{"formula": "TeSe2", "sg": "R-3m", "case": "sheet, 1 layer", "xc": "optPBE-vdW", "VBM depth below vacuum [eV]": 5.85}
{"formula": "Ti2Ir2Co2ZnGa", "sg": "P-4m2", "case": "Al substitutional on Zn, 1 of 4 replaced", "xc": "r2SCAN+rVV10", "remark": "doubtful: it includes the strain energy of another functional's geometry", "substitutional energy [eV]": -1.42}
{"formula": "CuBi", "case": "freestanding sheet", "xc": "optB88-vdW", "electron work function [eV]": 3.89}
{"formula": "Pb2O3", "case": "(001) surface slab, approximately 9 Å thick, with Sn on the outermost Pb sites", "xc": "PBEsol", "electron affinity χ [eV]": 4.66}
{"formula": "HfNbCoSi2", "sg": "C2/m", "case": "Zn substituting for Si (next to 3 Co, 4 Hf, 1 Nb and 1 Si), 1 in 12", "xc": "r2SCAN", "unit-cell parameter a [Å]": 9.586, "b [Å]": 3.845, "c-axis lattice parameter [Å]": 9.186, "average distance from the dopant site to its 9 nearest neighbors [Å]": 2.587, "volume change per atom [%]": 0.592}
{"formula": "W4Ir5Zn", "sg": "P4/mmm", "xc": "r2SCAN+SOC", "remark": "doubtful: it includes the strain energy of another functional's geometry", "ΔE_f [eV atom⁻¹]": -0.29}
{"formula": "Ti3AlCu12", "sg": "Fmm2", "xc": "EAM (force field)", "isotropic shear modulus μ (Hill approximation) [GPa]": 27.57, "aggregate Young's modulus Y (VRH) [GPa]": 73.98, "highest Γ-point phonon frequency of the simulation cell [cm^-1]": 290.6, "enthalpy of mixing ΔH_mix from the Pmmn end members TiCu3 and AlCu3 [meV/atom]": -1.143, "VRH Poisson's ratio": 0.342, "longitudinal acoustic velocity (polycrystalline average) [km s⁻¹]": 3.991}
{"formula": "In3PAs2", "sg": "Imm2", "xc": "SevenNet-0 (machine-learned potential)", "mean atomic volume [Å3/atom]": 28.3}
{"formula": "As2SSe2", "sg": "C2/m", "case": "Cl substitutional on Se (3-fold site), 1 of 12 replaced", "xc": "HSE06+D3", "remark": "doubtful: two programs disagree under rVV10", "unit-cell parameter a [Å]": 14.16}
{"formula": "Pd3Au4", "sg": "Immm", "xc": "HSE06", "calculated band gap [eV]": 0.00}
{"formula": "La4InTe3", "sg": "I4/mmm", "case": "Pb substitutional on In, 1 of 4 replaced", "xc": "PET-MAD-S 1.6 (machine-learned potential)", "substitutional energy [eV]": -0.92}
{"formula": "Nb4B2SnAs", "sg": "P-6m2", "xc": "PBEsol", "mean atomic volume [Å3/atom]": 15.3}
{"formula": "Fe2Pt3Ni4", "sg": "C2/m", "xc": "HSE12", "remark": "doubtful: the cell isn't fully relaxed", "N(E) within ~0.4 eV of E_F [states/eV per atom]": 0.287, "spin polarisation of the electronic states near the Fermi level [%]": -24.74, "maximum atom-resolved spin moment [Bohr magnetons]": 3.580}
{"formula": "Ti4CuSi4", "sg": "C2/m", "case": "(010) facet, film thickness 7.2 Å", "xc": "HSE06", "remark": "doubtful: it includes the strain energy of another functional's geometry", "E_surf [J/m2]": 2.58}
{"formula": "Y3CuZnAg", "sg": "I4/mmm", "xc": "r2SCAN", "remark": "doubtful: the k-mesh, or the interpolation on it, may be too coarse", "enthalpy of mixing ΔH_mix from the P4/mmm end members Y3CuZn2 and Y3CuAg2 [meV/atom]": 7.345}
{"formula": "BaNiGe", "sg": "Pnma", "case": "(010) facet, film thickness 4.2 Å", "xc": "HISS+SOC", "electron affinity χ [eV]": 2.06}